| Compound | Symmetry | Method | Volume [Å³/atom] |
|---|---|---|---|
| Nb6Mo5Ge | Immm, no. 71 | GGA-PBEsol | 16.3 |
| MnAl6Si2 | P-62m, no. 189 | SevenNet-0 (machine-learned potential) | 15.5 |
| NbPt3Al2 | P4/mmm, no. 123 | SevenNet-l3i5 (machine-learned potential) | 15.4 |
| ScAlTa2O8 | Cmmm | MACE-MPA-0 (machine-learned potential) | 11.4 |